First-principles data

DFT-r2SCAN gives AgCO3 (#167) (biaxially strained by +2% in the (0001) plane) an out-of-plane strain normal to (0001) of -3.094 %. HSE06+D3 gives ZnAs2Te (#160) (biaxially strained by -0.5% in the (0001) plane) an out-of-plane strain normal to (0001) of 0.325 %. HSE06+D3 predicts that ZrS2 (P63mc) (-1% biaxial strain in the (0001) plane) has an out-of-plane strain normal to (0001) of 0.471 %. r2SCAN+D3(BJ) predicts that Zr3Se2Te4 (P-3m1) (-0.75% biaxial strain in the (0001) plane) has an out-of-plane strain normal to (0001) of 0.365 %. DFT-HSE06 predicts that K2MnGeF6 (#148) (biaxially strained by -1% in the (0001) plane) has an out-of-plane strain normal to (0001) of 1.195 %. DFT-r2SCAN predicts that TiCuB (#164) (biaxially strained by +1.5% in the (0001) plane) has an out-of-plane strain normal to (0001) of -1.182 %. DFT-PBEsol gives Nb2Co (#164) (biaxially strained by -3% in the (0001) plane) an out-of-plane strain normal to (0001) of 3.456 %. DFT-HSE06 gives K3TeO3F3 (#146) (biaxially strained by -3% in the (0001) plane) an out-of-plane strain normal to (0001) of 3.785 %. DFT-HSE06 gives Ga2Al2B3As7 (#160) (biaxially strained by +1.5% in the (0001) plane) an out-of-plane strain normal to (0001) of -0.555 %. r2SCAN+rVV10 predicts that Sc6SeTe8 (#156) (biaxially strained by +2% in the (0001) plane) has an out-of-plane strain normal to (0001) of -1.274 %. DFT-r2SCAN predicts that hexagonal Ta2N (#162) (biaxially strained by -0.75% in the (0001) plane) has an out-of-plane strain normal to (0001) of 0.682 %. DFT-r2SCAN predicts that TiNbNi2Zn2 (#164) (biaxially strained by +1.5% in the (0001) plane) has an out-of-plane strain normal to (0001) of -0.843 %. DFT-r2SCAN predicts that Ta3Nb4Co6 (R-3m) (-1.5% biaxial strain in the (0001) plane) has an out-of-plane strain normal to (0001) of 1.244 %. r2SCAN+D3(BJ) gives TiMo3S6Te2 (#156) (biaxially strained by -1.6% in the (0001) plane) an out-of-plane strain normal to (0001) of 0.696 %. DFT-r2SCAN predicts that delta-AuSn (#194) (biaxially strained by +2% in the (0001) plane) has an out-of-plane strain normal to (0001) of -1.157 %. DFT-r2SCAN predicts that Hg3Mg5S7Se (#156) (biaxially strained by +1% in the (0001) plane) has an out-of-plane strain normal to (0001) of -0.928 %. DFT-r2SCAN predicts that Ga4In3P5As2 (#160) (biaxially strained by +1.5% in the (0001) plane) has an out-of-plane strain normal to (0001) of -0.727 %. DFT-r2SCAN predicts that Zr4N3 (#160) (biaxially strained by -0.8% in the (0001) plane) has an out-of-plane strain normal to (0001) of 0.496 %. DFT-r2SCAN predicts that hexagonal TaSi2 (biaxially strained by -0.75% in the (0001) plane) has an out-of-plane strain normal to (0001) of 0.266 %. DFT-r2SCAN gives Hf3Zr2VN6 (#156) (biaxially strained by +2% in the (0001) plane) an out-of-plane strain normal to (0001) of -0.945 %. r2SCAN+D3(BJ) gives Hf2NbS3Te3 (#156) (biaxially strained by -2% in the (0001) plane) an out-of-plane strain normal to (0001) of 0.938 %. DFT-HSE06 gives Na2InBiI6 (#146) (biaxially strained by -1% in the (0001) plane) an out-of-plane strain normal to (0001) of 1.116 %. DFT-HSE06 predicts that CsICl6 (R-3) (-3% biaxial strain in the (0001) plane) has an out-of-plane strain normal to (0001) of 1.353 %. DFT-r2SCAN predicts that SrCa2Cu9 (#166) (biaxially strained by -3% in the (0001) plane) has an out-of-plane strain normal to (0001) of 2.924 %.